We ran HSE06 hybrid DFT on H interstitial near the o-Hf0.5Zr0.5O2(100)/a-Al2O3 interface (3.5 Å inside a-Al2O3 from interface 1, coordinated by 1 O (q = +1) or 2 Al (q = -1)) (remark: one site in one model; shallow levels aren't counted; its depth differs with its charge) and found that its lowest-formation-energy charge state at the VBM of orthorhombic Hf0.5Zr0.5O2 is 1 e and its favored charge state at EF = EC of orthorhombic Hf0.5Zr0.5O2 is -1 e.